NbFeTe$_3$ in No. 11
functional: r²SCAN+rVV10, by a search for non-collinear orders
net moment with spins free to turn: 0.00 μB per formula unit

ZrCeF$_7$ in No. 4
functional: r²SCAN+rVV10
density: 4.04 g/cm³
energy above competing phases: 63 meV/atom
cohesive energy: 6.02 eV/atom

BN (boron nitride) in No. 194, element: B, hole: whole
functional: r²SCAN, with a whole hole
first inflection of the B K edge with a whole hole: 191.0 eV
first peak of the B K edge with a whole hole: 191.4 eV
cross-section at the first peak of the B K edge with a whole hole: 8.409 Mb
tallest peak of the B K edge with a whole hole: 191.4 eV

MgAl2O4 spinel in Fd-3m
functional: r²SCAN
tensile strain at the peak stress: 24 %
ideal tensile strength along a cube axis: 25.6 GPa